Simulation summary

Co(CH₂CHCH₂)(CO)₃ on Co(0001) by rev-vdW-DF2 → vibrational zero-point energy change accompanying adsorption -0.1 eV, Bader charge on the adsorbate (net) -1.16 e, work function shift on adsorption at 1 adsorbate per 1.33 nm² -0.26 eV, highest harmonic vibrational frequency of the adsorbate 3110 1/cm
the gas-phase reaction MoO2Cl2(PMe3) → MoO2Cl2 + PMe3 by a collision-limit estimate on CCSD(T)//PBE0-D3(BJ) (remark: not checked against measurements) → log10(k∞,max/s⁻¹) at 200 °C 7.3, log10(k∞,max/s⁻¹) at 300 °C 9.3, log10(k∞,max/s⁻¹) at 400 °C 10.6
Rh self-diffusion along the Σ3 (112)[1-10] symmetric tilt grain boundary in fcc Rh by DFT-PBEsol (remark: the same calculation in r2SCAN missed its lab check) → Rh vacancy formation energy 1.73 eV, SIA formation energy of Rh 3.08 eV
pair of neutral Ag and Cs atoms in vacuum, lowest-energy electronic solution found, classical scattering integral over the repulsive part of the pair potential, energy as ECM by scalar-relativistic CCSD(T) (remark: not checked against measurements) → transport cross-section σtr at E = 100 eV 5.50 Å², transport cross-section σtr at E = 300 eV 3.60 Å², transport cross-section σtr at E = 1000 eV 2.07 Å², transport cross-section σtr at E = 3000 eV 1.11 Å²
gaseous CCl3Br, name: bromotrichloromethane by ωB97M-V//ωB97X-D3(BJ) → vertical ionization energy 10.83 eV
a Si dangling bond (backed by three C) near the interface of nitrided SiO2 on the polar faces of 4H-SiC, 0.7 Å into the 4H-SiC from interface 1, the Si face, (0001), of 4H-SiC against nitrided SiO2, total charge 0, reaction: Si• + H2 → Si-H + H by HISS (remark: one path at one site in one model; the same calculation in HSE06 missed its lab check) → EIS − E(DB⁰) − E(H₂, gas) 0.21 eV, ETS relative to neutral DB + H₂(g) 0.79 eV, ΔE(∞), reactants and products each at infinite separation 0.60 eV
wurtzite InN (P63mc), Sb on In's site, charge +2, no free-carrier scattering, 1e20 defects/cm³, 300 K, relaxation-time approximation by PBEsol (partly with r2SCAN force constants) + T-matrix and Boltzmann transport (remark: the same calculation in r2SCAN missed its lab check on dopants that give free carriers; the defect's scattering is probably a little low; the host's gap nearly or wholly closes in this functional) → cut-off frequency below which phonon modes account for 50% of the lattice heat conduction 1.9 THz, phonon mean-free-path threshold below which 50% of heat conduction occurs 270 nm
Ti(C₆H₆)₂ on Si-terminated TiSi(210) (b < c < a setting) by rev-vdW-DF2 (remark: this method missed its lab check) → ΔE_ads (negative for stable adsorption) -1.03 eV, formation energy, ΔE_form, using solid Ti, CH₄ gas and H₂ gas as references 11.58 eV
MgO (Fm-3m), B on Mg's site, charge -1, atom: B with 1 O at 1.36 Å, part of the defect by HSE06 ΔSCF on r2SCAN geometries (remark: such values missed their lab check, which had only other elements) → B 1s XPS chemical shift vs. B on the Mg site (q = +1) -3.79 eV
bare Ru(0001), C atom (in C5H5Co; bonded to H, 2 C and Co; one of 5 alike) of the adsorbed product of the step Co(C5H5)(CO)* → Co(C5H5)* + CO* (earlier: CoCp(CO)2 dissociates at its bond to CO), coverage 0.99 per nm² by RPBE ΔSCF on r2SCAN+rVV10 geometries (remark: its lab check passed, but had no case like this; not fully relaxed in its magnetic state; may be in another magnetic state; the product may have lower forms) → C 1s core-level binding energy relative to EF (calibrated against one experimental peak) 284.08 eV
ion-pair production in the gas phase (e + GaOCl → GaO⁺ + Cl⁻ + e) by r2SCAN-D4//ωB97X-D3(BJ) (remark: not checked against measurements) → thermochemical threshold Eth(0 K) 10.08 eV
pair of neutral Ca and Os atoms in vacuum, lowest electronic state found, relative to the separated-atom limit by scalar-relativistic MP2 (remark: not checked against measurements) → interaction potential at an internuclear distance of 0.7 Å 645.8 eV, interaction potential at an internuclear distance of 0.8 Å 378.2 eV, interaction potential at an internuclear distance of 0.9 Å 224.6 eV
an O vacancy near the interface of amorphous HfO2 on monolayer WSe2, 2.0 Å into the amorphous HfO2 from interface 1, total charge +1, reaction: H in the O vacancy → the vacancy + H on a nearby anion by r2SCAN+rVV10 + transition-state theory with a kT/h prefactor (remark: one path at one site in one model; not checked against measurements) → order of magnitude, log10(k/s⁻¹), of the forward rate with zero-point vibrational energy correction at 125 °C -20.8, order of magnitude, log10(k/s⁻¹), of the forward rate with zero-point vibrational energy correction at 400 °C -6.8, log10 of the ZPE-corrected reverse rate constant in s⁻¹ at 125 °C 9.9, log10 of the ZPE-corrected reverse rate constant in s⁻¹ at 400 °C 11.3
reaction Mo(N(CH3)2)4* → Mo(N(CH3)2)3* + N(CH3)2* on Mo(110) precovered with 1.7 N(CH3)2 per nm², supercell area of 1.75 nm² by r2SCAN+rVV10//rev-vdW-DF2 (remark: the same calculation in rev-vdW-DF2 missed its lab check on clean surfaces' barriers) → barrier height from the adsorbed reactant to the transition state 0.06 eV, Ea,app (from the gas-phase reactant) -3.92 eV, change in transition-state energy from the clean surface, with both energies relative to the gas 0.43 eV
D023 Al3Zr(114) / 7.7 Cl atoms per nm² / D023 Al3Zr(114) junction, layers from bottom to top, close-packed rows in parallel, the two leads related by a twin by DFT-PBEsol (remark: the same calculation in r2SCAN missed its lab check; an idealized interface; the parted faces rebuild; a lower structure may exist) → interface-stack work of separation, weakest plane 0.49 J/m²
amorphous mixed oxide of indium, gallium and zinc in the atomic proportions 1:3:2, O atom (bonded to 1 In and 2 Ga; 3.94 Å from the defect) at interstitial H (charge -1; as a hydroxyl; nearest metals Ga at 2.4 Å, Ga at 2.4 Å, In at 2.6 Å, In at 2.6 Å and Ga at 3.0 Å) by LAK on r2SCAN geometries (remark: such values missed their lab check; a learned potential made the glass; it may ionize in a larger cell; metals trap two of the electrons, and in HSE06 such forms are almost never as stable as charge +1) → ¹⁷O quadrupole coupling C_Q (eQV_zz/h) 5.49 MHz